In5AlN3P3 in P3m1, [0001], [1-100] shear strain component = +5.4% by DFT (r2SCAN) -> density of states within about 0.4 eV of the Fermi level 0.053 states/eV per atom, energy relative to the unstrained cell 5.717 meV/atom, shear stress 1.738 GPa
Mn6Bi3SeS2 in C2/m by DFT-PBEsol -> density of states within about 0.4 eV of the Fermi level 0.638 states/eV per atom, spin polarisation near the Fermi level -18.46 %, shear modulus (Hill average) 37.54 GPa, Young's modulus (Hill average) 94.97 GPa, highest zone-centre vibration of the computed cell 330.1 cm⁻¹, largest spin moment on one atom 3.305 μB
ZrAgGa in Amm2 by DFT (r2SCAN) -> density of states within about 0.4 eV of the Fermi level 0.576 states/eV per atom, highest zone-centre vibration of the computed cell 226.4 cm⁻¹
Fe8SbAs3 in I4mm by DFT-PBEsol -> density of states within about 0.4 eV of the Fermi level 0.985 states/eV per atom, spin polarisation near the Fermi level -47.04 %, shear modulus (Hill average) 32.63 GPa, Young's modulus (Hill average) 91.09 GPa, highest zone-centre vibration of the computed cell 312.7 cm⁻¹, largest spin moment on one atom 2.468 μB